cubic KMgF3(100)/tetragonal BaHfN2(001) by r²SCAN+rVV10 -> W_sep 2.13 J m⁻², shortest film–substrate distance 2.11 Å, interface dipole potential 1.38 eV
tetragonal In(101)/cubic TaIr3(100), coincidence cell 2 by r²SCAN+rVV10 -> W_sep 3.83 J m⁻², shortest film–substrate distance 2.71 Å, contact potential difference -0.968 eV
cubic Al(110)/rhombohedral Pt2Te3(0001) by r²SCAN+rVV10 -> W_sep 0.724 J m⁻², shortest film–substrate distance 2.69 Å, contact potential difference -0.432 eV
orthorhombic Bi2GeO5(110)/tetragonal MgSiAs2(110) by r²SCAN+rVV10 -> W_sep 1.53 J m⁻², shortest film–substrate distance 1.69 Å, interface dipole potential -1.95 eV
P63/mmc CuScO2(10-10) on I4/mmm Bi2O2Se(112), fit 2 by r²SCAN+rVV10 -> W_sep 0.544 J m⁻², shortest film–substrate distance 2.30 Å, interface dipole potential 0.0323 eV
cubic Au(100)/orthorhombic Y3GaO6(110) by r²SCAN+rVV10 (remark: this method failed a lab check: work of separation) -> W_sep 0.905 J m⁻²
tetragonal In(001)/tetragonal BaHCl(001) by r²SCAN+rVV10 (remark: this method failed a lab check: work of separation) -> W_sep 0.269 J m⁻²
orthorhombic Ru2Si(001)/tetragonal Sr2Nb5O9(001) by r²SCAN+rVV10 -> W_sep 1.95 J m⁻², shortest film–substrate distance 2.19 Å, contact potential difference 1.72 eV